DFT results

[optB88-vdW] Fe2 Mn1 Pd5 Pt2 (P4mm, #99), in the MnFe2Pt2Ni5 lattice: density of states within about 0.2 eV of the Fermi level = 0.982 states/eV per atom, spin polarisation near the Fermi level = 5.38 %, largest spin moment on one atom = 2.595 μB
[PBEsol+SOC] Fe5 In4 Mn1 (P4/mmm, #123): density of states within about 0.2 eV of the Fermi level = 1.177 states/eV per atom, largest spin moment on one atom = 2.137 μB, largest orbital moment on one atom, in size = 0.108 μB
[PBEsol] Mo3 Ta4 (C2/m, #12), +1% (001) biaxial strain: density of states within about 0.2 eV of the Fermi level = 0.692 states/eV per atom, energy relative to the unstrained cell = 3.905 meV/atom, mean in-plane stress, positive in tension = 3.848 GPa
[r2SCAN+SOC] manganese monoboride (Cmcm, #63), +3% (001) biaxial strain: density of states within about 0.2 eV of the Fermi level = 0.339 states/eV per atom, largest spin moment on one atom = 2.318 μB, largest orbital moment on one atom, in size = 0.014 μB
[PBEsol] HfNbIr6 (Fm-3m): density of states within about 0.2 eV of the Fermi level = 0.525 states/eV per atom
[BEEF-vdW] Cu3 Te2 (Cmcm, #63), in the Pd3Te2 lattice: density of states within about 0.2 eV of the Fermi level = 0.578 states/eV per atom
[HSE06] ordered Mg0.25Cd0.25Hg0.5Te (P4mm, #99): density of states within about 0.2 eV of the Fermi level = 0.377 states/eV per atom
[LDA] Ni5 Ti1 (C2/m, #12): density of states within about 0.2 eV of the Fermi level = 1.033 states/eV per atom